monoclinic ZrO₂ (P2₁/c, No. 14), lanthanum dopant on a zirconium site, charge +1, spin 1, about C1 symmetry, nucleus: Zr with 7 O at 2.01 to 2.35 Å, 2.13 Å from the atom with the most spin by DD-PBE0 on HSE06 geometries (remark: a lower, rearranged state exists) → ⁹¹Zr nuclear quadrupole coupling constant (NQCC) -43.4 MHz, N↑ − N↓ in the atom's Voronoi cell -0.014 electrons